Calculated properties

Task: estimate the r²SCAN result for Mg4PdPtH8 (space group Cmmm, orthorhombic).
Answer: average bond length from Pt to its 2 closest atoms 1.624 Å